DFT results

InGaZnO4 in the amorphous state, O atom (neighbours Ga at 1.88 Å (which has 5 O), Zn at 2.08 Å (4 O), In at 2.12 Å (5 O), Zn at 2.44 Å (5 O)), defect-free, quenched sample 7 / HSE06 ΔSCF on r²SCAN geometries (remark: not checked against measurements; a learned potential made the glass) / ΔE_B(O 1s) with respect to the pristine-film O average: -0.37 eV